DFT results

At the rev-vdW-DF2//r²SCAN+rVV10 level, MoO2Cl2 adsorbed on Ru(0001) precovered with one monolayer of H in threefold fcc hollows (1.01 nm² supercell) (remark: not checked against measurements) shows a molecular adsorption energy (negative if bound) of -0.37 eV.
According to scalar-relativistic Hartree-Fock, the boron–cadmium neutral-atom pair in isolation (lowest electronic state found, unrestricted calculation) (remark: unlike r2SCAN's) has a net number of unpaired spins (0.6 Å apart) of 3, a net number of unpaired spins (0.7 Å apart) of 3 and a net number of unpaired spins (0.8 Å apart) of 3.
At the r²SCAN level, a Zn atom (bonded to 4 O; 2.63 Å from the defect) at interstitial H (charge -1; as a hydroxyl; nearest metals In at 2.6 Å, Zn at 2.6 Å, Ga at 2.7 Å, In at 2.7 Å and In at 2.7 Å) in amorphous InGaZnO4 (a-InGaZnO4) (remark: such values missed their lab check; a learned potential made the glass; metals trap two of the electrons, and in HSE06 such forms are almost never as stable as charge +1) shows a quadrupole coupling C_Q of ⁶⁷Zn of -10.4 MHz and a field-gradient asymmetry η of 0.40.
According to scalar-relativistic PBE0, the niobium–barium neutral-atom pair in isolation (lowest electronic state found, relative to the separated-atom limit) (remark: not checked against measurements) has an interaction energy (0.35 Å apart) of 8648.0 eV, an interaction energy (0.4 Å apart) of 5950.5 eV, an interaction energy (0.45 Å apart) of 4283.5 eV, an interaction energy (0.5 Å apart) of 3180.2 eV, an interaction energy (0.6 Å apart) of 1819.9 eV and an interaction energy (0.7 Å apart) of 1056.2 eV.
At the r²SCAN level, an O atom (bonded to 3 Ga; 3.06 Å from the defect) at an O vacancy (charge 0; the missing O was bonded to 3 Ga; nearest metals Ga at 1.4 Å, Ga at 1.6 Å, Ga at 2.3 Å, Zn at 3.2 Å and Ga at 3.3 Å) in amorphous ternary oxide containing gallium and zinc in a mole ratio of 2 to 1 (remark: not checked against measurements; a learned potential made the glass; with the core hole its sign may differ) shows an initial-state O 1s binding-energy shift (relative to its element's mean in the defect-free film) of 0.29 eV and an initial-state O 1s binding-energy shift (relative to the same atom without the defect) of -0.14 eV.
According to r²SCAN+rVV10, a short-circuited W(110)/wurtzite AlN(0001)/W(110) capacitor (6 cation planes thick, bcc W strained to fit the film, abrupt single-domain model, planes counted from the interface that the polarization points away from) (remark: not checked against measurements) has an out-of-plane polar cation-anion offset in cation plane 1 of 0.61 Å, an out-of-plane polar cation-anion offset in cation plane 2 of 0.60 Å, an out-of-plane polar cation-anion offset in cation plane 3 of 0.60 Å, an out-of-plane polar cation-anion offset in cation plane 4 of 0.61 Å, an out-of-plane polar cation-anion offset in cation plane 5 of 0.61 Å and an out-of-plane polar cation-anion offset in cation plane 6 of 0.64 Å.
According to r²SCAN+rVV10, the reaction Si-CH3 + HCl → Si-Cl + CH4 of one molecule with one Si-CH3 bond in methyl-terminated OSG (SiCOH) with Me/Si ≈ 0.33 (Si30C10O55H30 cell) (scission of one 1.84 Å bond chosen for its low-lying transition state, with 3 O and 1 C around the attacked silicon and 3 H and 1 Si around the leaving carbon, whose other bonds lie 110°, 111° and 112° from it) (remark: the glass is a bond-switching model) has a zero-point correction to the energy of the molecule beside the bond before it reacts (relative to the free gas and the empty glass) of 0.05 eV, a zero-point correction to the transition-state energy (relative to the free gas and the empty glass) of 0.05 eV and a zero-point correction to the reaction energy (from the free gas and the empty glass, with the by-product removed to the gas) of 0.08 eV.
According to rev-vdW-DF2, 3-atom gold cluster on the (111) surface of silicon, each top Si atom capped by one H (minimum-energy geometry found, adsorbate–surface reaction allowed) (remark: the same calculation in r2SCAN+rVV10 missed its lab check; it reacts with the surface, and a lower structure may well be missing) has a binding energy per atom against isolated adatoms (positive if bound) of 1.37 eV, an energy per atom relative to the bulk metal of 1.05 eV and a binding energy per atom against free atoms (positive if bound) of 2.32 eV.
At the HSE06 on r²SCAN geometries level, an O atom (bonded to 3 Ga; 2.73 Å from the defect) at an O vacancy holding one H (charge -1; as H on metal; the missing O was bonded to 4 Ga; nearest metals Ga at 1.2 Å, Ga at 1.5 Å, Ga at 3.2 Å, Ga at 3.4 Å and Ga at 3.4 Å) in amorphous Ga2O3 (a-Ga2O3) (remark: such values missed their lab check; a learned potential made the glass; metals trap two of the electrons, and in HSE06 such forms are almost never as stable as charge +1) shows a quadrupole coupling C_Q of ¹⁷O of 7.04 MHz.
According to r²SCAN+rVV10, single In atom on freestanding monolayer 1H-MoSe2 with one Mo and three adjacent Se atoms removed from the upper face (at the energy maximum along the penetration reaction coordinate) has a height above the sheet's mid-plane of -0.50 Å, a Bader charge of In of 0.62 e, a Hirshfeld moment of In of 0.03 μB, a net spin moment of 1 μB, a shortest In-Se distance of 2.62 Å and a shortest In-Mo distance of 2.81 Å.
According to ωB97M-V//ωB97X-D3(BJ), gaseous Ge(OH)(Me-amd) (name: (N,N'-dimethylacetamidinato)(hydroxo)germanium) (remark: not checked against measurements) has a vertical ionization energy of 8.10 eV, an adiabatic ionization energy of 7.54 eV, an adiabatic electron affinity (the anion is rearranged) of 0.03 eV and an anion vertical detachment energy (the anion is rearranged) of 0.96 eV.
At the CCSD(T)//ωB97X-D3(BJ) level, the gas-phase dissociative electron attachment e⁻ + ZrCl(NMe2) → ZrCl + NMe2⁻ (remark: not checked against measurements; a ground state's spin is unsure) shows a thermochemical threshold energy at 0 K of 3.71 eV.
According to r²SCAN+rVV10, one CO2 molecule in amorphous SiO2 with one OH group to six Si (modelled as Si36O75H6) (at one cell's bottleneck, centred 2.14 Å from the nearest atom of the undisturbed glass, closest contact O to H 1.83 Å) (remark: not checked against measurements; the glass is a bond-switching model; a lower path may be missing) has a barrier to permeation (highest point of the easiest path through the glass, relative to the free gas) of 0.19 eV, a barrier to diffusion (highest point of the easiest path through the glass, relative to the lowest site) of 0.79 eV and a zero-point correction to the barrier to permeation of 0.04 eV.
At the r²SCAN level, an In atom (bonded to 5 O; to 6 O without the defect; 2.82 Å from the defect) at interstitial H (charge +1; as a hydroxyl; nearest metals Zn at 2.5 Å, In at 2.7 Å, In at 2.8 Å, In at 3.2 Å and In at 3.2 Å) in amorphous In-Ga-Zn oxide (In:Ga:Zn = 2:1:1) (remark: such values missed their lab check, which had only other elements; a learned potential made the glass; the sign means little, as η is near 1) shows a quadrupole coupling C_Q of ¹¹⁵In of 257 MHz and a field-gradient asymmetry η of 0.97.
According to r²SCAN, a Si dangling bond with mixed back-bonding (two C, one N) near nitrided-SiO2-covered 4H-SiC(11-20) (0.6 Å into the 4H-SiC from interface 1, total charge 0, reaction: Si• + H2 → Si-H + H) (remark: one path at one site in one model; the same calculation in HSE06 missed its lab check) has an energy of the initial state relative to the neutral dangling bond alone and H2 in the gas of 0.15 eV, an energy of the final state relative to the neutral dangling bond alone and H2 in the gas of 0.70 eV and a reaction energy from separated reactants to separated products of 0.70 eV.
At the r²SCAN level, RuAl in Pm-3m ([221] tensile deformation with full transverse and shear relaxation) (remark: run without spin, though a magnetic state lies lower at the highest stress; past the first instability in r2SCAN) shows a transverse strain (perpendicular to the load and to [1-10], at 15% tensile strain) of -4.1 %, a transverse strain (perpendicular to the load and to [1-10], at 17.5% tensile strain) of -4.7 %, a transverse strain (perpendicular to the load and to [1-10], at 20% tensile strain) of -5.2 % and a transverse strain (perpendicular to the load and to [1-10], at 22.5% tensile strain) of -5.8 %.